Calculated properties

Within r²SCAN+D3(BJ)+SOC, the (11-20) surface of SrMg2Zn2In2 (R-3m) (4.6 Å film) (remark: doubtful) is found to have a density of states within about 0.2 eV of the Fermi level of 0.578 states/eV per atom.
A slab model of the (110) surface of CuTiZr (thickness ≈ 9 Å, Li substituted for the outermost Cu) was studied in HISS, where its density of states within about 0.2 eV of the Fermi level equals 0.421 states/eV per atom, its spin polarisation near the Fermi level equals -32.32 % and its largest spin moment on one atom equals 1.496 μB.
Within v2-sregTM, the CuTiHf (100) surface (P4/nmm) (t_film = 7.6 Å) is found to have a density of states within about 0.2 eV of the Fermi level of 1.087 states/eV per atom.
TaZrSi (P4/nmm) was studied in r²SCAN+SOC (remark: doubtful), where its density of states within about 0.2 eV of the Fermi level equals 0.368 states/eV per atom.
Within PBEsol, the D022 Pd3V (100) surface (I4/mmm) (t_film = 7.6 Å) (remark: not the ground state) is found to have a density of states within about 0.2 eV of the Fermi level of 1.009 states/eV per atom, a spin polarisation near the Fermi level of 40.77 % and a largest spin moment on one atom of 1.273 μB.
The (001) surface of TaPt2 (Cmcm) (11.8 Å film) was studied in MS-PBEl, where its density of states within about 0.2 eV of the Fermi level equals 0.497 states/eV per atom.
the Ti2Hf2N3 (001) surface (C2/m) (t_film = 15.2 Å) was studied in PBEsol, where its density of states within about 0.2 eV of the Fermi level equals 0.575 states/eV per atom.
AlNi4Hf2Mg (P-3m1) was studied in r²SCAN+rVV10, where its density of states within about 0.2 eV of the Fermi level equals 0.605 states/eV per atom.